Computed values

DFT (r2SCAN) predicts that the (103) surface of VMn4B3 (space group I4/mcm) has a surface energy of 2.59 J/m2.

DFT (r2SCAN) predicts that SrNb (space group P2_1/c) has a volume of 35.9 Å³/atom.

r²SCAN+rVV10 gives LiBaBi (space group P6_3/mmc) a net moment of 0.00 μB/atom.

DFT (r2SCAN) predicts that InAlSe2S (space group Cc) has a density of 4.14 g/cm³, an energy above competing phases of 36 meV/atom and a cohesive energy of 3.70 eV/atom.

DFT (r2SCAN) gives FeRuO4 (space group P2_12_12) an energy of formation of -1.33 eV/atom.

DFT (r2SCAN) gives TiNbMn2Ge2 (space group P-62m) a net moment of 0.94 μB/atom.

DFT (r2SCAN) gives CrCoGa (space group P-3m1) a net moment of 0.14 μB/atom.

DFT (r2SCAN) gives BiNbO4 (space group Cc) an electronic permittivity by r2SCAN of 4.40.

DFT (r2SCAN) predicts that V4CrRh (space group Pmma) has a net moment of 0.00 μB/atom.

r²SCAN+rVV10 predicts that a (0001)-oriented surface of TeS2 (space group P-3m1) has a surface energy of 0.16 J/m2.

DFT (r2SCAN) predicts that LaAlTcO5 (space group C2/c) has a computed band gap of 1.71 eV.

r²SCAN+rVV10 gives NiCoMoS4 (space group R3m) a volume of 15.5 Å³/atom.